According to r2SCAN meta-GGA, La3AmO7 (Cmcm) has an Am 5f orbital occupancy per atom of 5.8, an Am 5f-band center vs. VBM (occupied states) of -1.37 eV, an O 2p orbital occupancy per atom of 4.7 and an O 2p-band center vs. VBM (occupied states) of -2.28 eV.
According to r2SCAN+U, CsGdMnO3 (Cmcm) has a Mn 3d orbital occupancy per atom of 5.2, a Mn 3d-band center vs. VBM (occupied states) of -3.21 eV, an O 2p orbital occupancy per atom of 5.1 and an O 2p-band center vs. VBM (occupied states) of -2.95 eV.
According to r2SCAN meta-GGA, Na2MgPaS4 (P2/m) has a Pa 6d orbital occupancy per atom of 2.7, a Pa 5f orbital occupancy per atom of 1.7, a Pa 5f-band center vs. VBM (occupied states) of -2.40 eV, a S 3p orbital occupancy per atom of 4.9 and a S 3p-band center vs. VBM (occupied states) of -4.06 eV.
According to r2SCAN meta-GGA, K2Ti(IO3)6 (R-3) has an O 2p orbital occupancy per atom of 4.9 and an O 2p-band center vs. VBM (occupied states) of -2.29 eV.
At the r2SCAN meta-GGA level, Y5Cu4Au (P4/mmm) shows an Y 4d orbital occupancy per atom of 2.2, a barycentre of the filled part of the Y 4d band referenced to the Fermi energy of -2.04 eV, a Cu 3d orbital occupancy per atom of 9.7, a barycentre of the filled part of the Cu 3d band referenced to the Fermi energy of -3.12 eV, an Au 5d orbital occupancy per atom of 9.6 and a barycentre of the filled part of the Au 5d band referenced to the Fermi energy of -5.17 eV.
According to r2SCAN meta-GGA, Sr2Bi2O5 (P21/c) has a Bi 6s orbital occupancy per atom of 1.6, a Bi 6s-band center vs. VBM (occupied states) of -8.52 eV, a Bi 6p orbital occupancy per atom of 1.6, a Bi 6p-band center vs. VBM (occupied states) of -3.42 eV, an O 2p orbital occupancy per atom of 5.1 and an O 2p-band center vs. VBM (occupied states) of -2.14 eV.
At the r2SCAN meta-GGA level, V2GaAl2 (C2/c) shows a V 3d orbital occupancy per atom of 4.0, a barycentre of the filled part of the V 3d band referenced to the Fermi energy of -1.72 eV, a Ga 4s orbital occupancy per atom of 1.1, a barycentre of the filled part of the Ga 4s band referenced to the Fermi energy of -7.17 eV, a Ga 4p orbital occupancy per atom of 2.4 and a barycentre of the filled part of the Ga 4p band referenced to the Fermi energy of -3.97 eV.
At the r2SCAN meta-GGA level, In5GaSn4 (P4/mmm) shows an In 5s orbital occupancy per atom of 1.3, a barycentre of the filled part of the In 5s band referenced to the Fermi energy of -4.55 eV, an In 5p orbital occupancy per atom of 1.7, a barycentre of the filled part of the In 5p band referenced to the Fermi energy of -3.96 eV, a Ga 4s orbital occupancy per atom of 1.4 and a barycentre of the filled part of the Ga 4s band referenced to the Fermi energy of -5.10 eV.